With r2SCAN meta-GGA, we obtain for MgNi in P63/mmc a plasma energy ħω_p of 3.68 eV, an rms Fermi velocity ⟨v_F²⟩^(1/2) of 3.38 ×10⁵ m/s, a ρλ of 13.2 ×10⁻¹⁶ Ω m², a smallest intraband plasma frequency of 3.34 eV, a plasma frequency along the direction where it is highest of 3.84 eV and a resistivity–mean free path product along the best axis of 12.3 ×10⁻¹⁶ Ω m². Calculations on PdSnSe in Pca21 with HSE06 hybrid DFT yield a computed fundamental gap including spin–orbit effects of 0.00 eV.